First-principles data

compound; space group; functional; remark; ΔE_f [eV/atom]; measured
RuPd2NiGe2; P4_2/nmc; PBEsol; -; -0.33; -
TiAu2Zn2; Cmcm; PET-MAD-S 1.6 (machine-learned potential); -; -0.29; -
Hf4Ti8BiSb3; Cm; r2SCAN; -; -0.38; -
YZr4Ru5; P4/mmm; PBEsol; -; -0.58; -
Mg6Sn2O; P-3m1; SevenNet-l3i5 (machine-learned potential); -; -0.65; -
tetragonal Mg2TiO4; -; r2SCAN-L; -; -3.10; Mg2TiO4 (Fd-3m): formation enthalpy -2164 kJ/mol (298 K)
BaSr2Pd2; Cmc2_1; r2SCAN+D3(BJ)-ATM; -; -0.49; -
MgCd8; I4/mmm; HSE06; -; -0.03; -
Cd2HgSSeTe; C2; PET-OMat-S (machine-learned potential); -; -0.43; -
SnPtS2Te2; P3m1; r2SCAN-L; doubtful: it includes the strain energy of another functional's geometry; -0.41; -
SrMgPd2Ga; I-4m2; r2SCAN+SOC; -; -0.65; -
ordered KHf0.5Zr0.5O3; Cm; PBEsol; -; -2.58; -